Computed values

MACE-MPA-0 (machine-learned potential) predicts that Pt2Co2GeSi3 (Pm) has a mean atomic volume of 14 Å^3/atom. r2SCAN predicts that ordered Hg$_{0.2}$Zn$_{0.8}$S$_{0.4}$Te$_{0.6}$ (R3m) (+1% biaxial strain in the (0001) plane, other dimensions held) has an energy relative to the unstrained structure of 1.773 meV atom⁻¹ and an average in-plane stress (tensile positive) of 1.153 GPa. r²SCAN+SOC gives Fr2PdF6 (Fm-3m) a m$_e$* of 3.98 m_0. PET-OMat-S (machine-learned potential) gives Zn$_2$Cu$_4$MnMg (P4/mmm) (+3% biaxial strain in the (100) plane) an energy relative to the unstrained structure of 13.10 meV atom⁻¹ and an average in-plane stress (tensile positive) of 4.829 GPa. PBEsol gives SrPdIrAl5 (Imm2) a ΔH$_f$ of -0.6 eV/atom. HSE06 predicts that ZnPbTe$_2$ (P3m1) (on the lattice of HgZnTe2) has a mean nearest-neighbour (NN) spacing of 2.726 angstrom and an average of the 4 shortest interatomic distances from the Pb site of 2.954 angstrom. PBEsol gives AlPtCoMn (F$\bar{4}$3m) (+0.5% biaxial strain in the (110) plane) a mean atomic volume of 13 Å^3/atom. HSEsol predicts that CdSbO$_2$F (P2$_1$/m) (-1% uniaxial strain along [010]) has a calculated electronic band gap of 3.0 eV. BEEF-vdW gives TiTaP (Pnma) (remark: doubtful: it includes the strain energy of another functional's geometry) a ΔH$_f$ of -0.9 eV/atom. r2SCAN predicts that Rh$_3$P$_2$ (P$\bar{4}$m2) has a ΔH$_f$ of -0.8 eV/atom. HSE06 gives HfGeN$_2$O (I4mm) an elastic stiffness c33 of 325.5 GPa, an elastic stiffness c44 of 21.04 GPa and a Poisson's ratio from the Hill-averaged bulk and shear moduli of 0.386. PET-OMat-S (machine-learned potential) predicts that GaLi$_3$H$_6$ (C2/m) has an isotropic shear modulus μ (Hill approximation) of 17.16 GPa, an E$_{Hill}$ of 44.51 GPa, a Poisson's ratio from the Hill-averaged bulk and shear moduli of 0.297, a polycrystalline P-wave velocity of 5.649 km/s, an aggregate shear-wave velocity V$_S$ of 3.036 km/s and a Debye temperature from elastic constants of 492.3 K.